DFT results

[RPBE] single W adatom on the Ta(110) surface whose outermost layer is one-quarter Ir (remark: not checked against measurements; the added element's arrangement is assumed): hopping diffusion barrier in the easiest direction = 1.758 eV, barrier for exchange with a surface atom = 1.125 eV